First-principles data

NiPt (P3m1), (11-20) slab, 6.7 Å thick layer; DFT-r2SCAN; net magnetic moment: 0.68 μB per atom
Mn₂RhAuSb₂ (P-4m2); DFT-PBEsol; calculated band gap: 0.00 eV
Mn₃C₂ (R-3c), (0001) slab, 6.6 Å thick layer; DFT-r2SCAN; density of states within about 0.2 eV of the Fermi level: 0.471 states/eV per atom; spin polarisation near the Fermi level: -72.41 %; largest spin moment on one atom: 2.874 μB
V₁₂Pt₃As (Pmmm); DFT-HSE06 (remark: doubtful: the average over energy may be far from the value at the Fermi level itself, and can even change the other way); density of states within about 0.4 eV of the Fermi level: 0.649 states/eV per atom
SrI₂ (R-3m), ultrathin sheet, N = 3 layers; mBEEF; ionization potential: 7.27 eV
MgTi₂Pd₉ (P4/mmm), neutral vacant palladium site (site 3 of 4), 48 atoms per supercell; r2SCAN+SOC; density of states within about 0.4 eV of the Fermi level: 0.538 states/eV per atom
CoAl3 (P63/mmc), neutral Al-on-Co antisite, 32-atom cell; DFT-r2SCAN; density of states within about 0.4 eV of the Fermi level: 0.300 states/eV per atom
Sr2AgPdNi8 (P-6m2); BEEF-vdW (remark: doubtful: it includes the strain energy of another functional's geometry); formation energy: -0.04 eV per atom
Ca₅N₂Se₂ (C2/m); DFT-HSE06; calculated band gap: 2.08 eV
Mg2Zn3SSe4 (R3m), (11-20) surface, 6.0 Å film; DFT-r2SCAN; ionization potential: 6.07 eV
Li-aegirine (LiFeSi₂O₆) (C2/c), (001) slab, 9.9 Å thick layer; DFT-r2SCAN (remark: not the ground state); net magnetic moment: 0.50 μB per atom
alpha-GeSe (Pnma), carbon on the selenium site, 1 in every 16 substituted; r2SCAN+rVV10; substitution energy: 3.90 eV